Calculated properties

formula  symmetry  system  theory  remark  defect formation energy [eV]
MgZnAl  P31m  neutral Al-on-Zn antisite (next to 3 Al and 6 Mg), 27-atom cell, from the pure elements  PBEsol+D3  doubtful: it includes the strain energy of another functional's geometry  0.2
AlAs<sub>6</sub>In<sub>5</sub>  P31m  neutral arsenic-site vacancy (site 3 of 3), 36-atom host supercell, chemical potentials taken from the elemental phases  PET-OMat-S (machine-learned potential)  -  2.2
Al<sub>5</sub>Nb<sub>2</sub>Ru<sub>7</sub>  P2/m  neutral ruthenium-site vacancy (site 1 of 4), 28-atom host supercell, chemical potentials taken from the elemental phases  DFT-PBEsol  -  1.8
AsLa<sub>2</sub>Se  Pmmn  neutral lanthanum-site vacancy (next to 2 As and 4 Se), 32-atom host supercell, chemical potentials taken from the elemental phases  PET-OMat-S (machine-learned potential)  -  2.9
Ca<sub>2</sub>Ga<sub>3</sub>Ir<sub>4</sub>Zn  P-4m2  neutral gallium-site vacancy (4-fold site), 30-atom host supercell, chemical potentials taken from the elemental phases  DFT-PBEsol  -  2.8
Ba<sub>2</sub>In<sub>2</sub>Zn<sub>3</sub>  C2/m  neutral barium-site vacancy, 28-atom host supercell, chemical potentials taken from the elemental phases  DFT (r2SCAN)  -  2.7
AlC<sub>2</sub>KO<sub>6</sub>  R-3  neutral aluminum-site vacancy, 40-atom host supercell, chemical potentials taken from the elemental phases  hybrid DFT (HSE06)  doubtful: it includes the strain energy of another functional's geometry  14.5
Ba2PI  R-3m  neutral P-on-I antisite, 28-atom cell, from the pure elements  TM  doubtful: it includes the strain energy of another functional's geometry  4.3